Calculated properties

- Fe7Ni (R-3m): WC N(E) within ~0.4 eV of E_F 0.893 states/eV per atom, DOS spin polarization near E_F -33.30 %, maximum atom-resolved spin moment 2.715 μ_B
- cubic metallic silver (Ag) (Fm-3m, #225), (311) facet, thickness t = 8.6 Å: SCC-DFTB (tight binding) N(E) within ~0.2 eV of E_F 0.364 states/eV per atom